Task: estimate the DFT (r2SCAN) result for tetragonal ZrMoN (#129).
Answer: calculated energy band gap 0.00 eV